First-principles data

compound & space group & system & functional & remark & formation energy with Fermi level in mid gap [eV] \\
\hline
Sr$_{2}$CaBN$_{3}$ & #123 & antisite N on the B sublattice (NB), in the growth environment that most promotes this defect & r2SCAN with HSE06 band edges & further charges may be stable & 1.79 \\
high-temperature Y(BH$_{4}$)$_{3}$ & - & Ca-for-Y substitution (CaY), in equilibrium with the competing phases the host would decompose into & r2SCAN with HSE06 band edges & - & 3.67 \\
CaLaGa$_{3}$S$_{7}$ & #4 & S vacancy (VS), 2a site, fractional coordinates 0.19, 0.0, 0.11, growth limit where the defect forms most readily & r2SCAN with HSE06 band edges & further charges may be stable & 1.26 \\
CaWO4 & I41/a & La on Ca's site, in the growth that favours it most & r2SCAN with HSE06 band edges & further charges may be stable & -1.06 \\
SrMgP$_{3}$O$_{2}$N$_{5}$ & #14 & Pm-for-Sr substitution (PmSr), in the growth environment that most promotes this defect & r2SCAN with HSE06 band edges & - & 0.71 \\
Cu$_{2}$GaBS$_{4}$ & #82 & antisite S on the B sublattice (SB), in the growth environment that most promotes this defect & r2SCAN with HSE06 band edges & - & 3.36 \\
AgZnAsO$_{4}$ & #82 & Mo-for-As substitution (MoAs), in equilibrium with the competing phases the host would decompose into & r2SCAN with HSE06 band edges & further charges may be stable & 0.41 \\
PbSb2O6-type CaSb$_{2}$O$_{6}$ & - & Sb vacancy (VSb), in the growth environment that most promotes this defect & r2SCAN with HSE06 band edges & - & 9.16 \\
ordered Mg$_{0.25}$Cd$_{0.75}$Te & #38 & Cr-for-Mg substitution (CrMg), in the growth environment that most promotes this defect & r2SCAN+rVV10 with HSE06 band edges & - & 0.91 \\
RbDyO$_{2}$ & #166 & Pr-for-Dy substitution (PrDy), in the growth environment that most promotes this defect & r2SCAN with HSE06 band edges & - & 0.12 \\
BiSb$_{3}$Te$_{6}$ & #166 & F-for-Te substitution (FTe), lattice site 18h, frac. coords 0.16 0.84 0.12, in the growth limit where the defect forms most readily & r2SCAN+rVV10 with HSE06 band edges & further charges may be stable & 1.48 \\
Sr2ScGaS5 & Cmc21 & La on Sr's site, site 4a at 0 0.13 0.36, in the growth that favours it most & r2SCAN with HSE06 band edges & further charges may be stable & -0.53 \\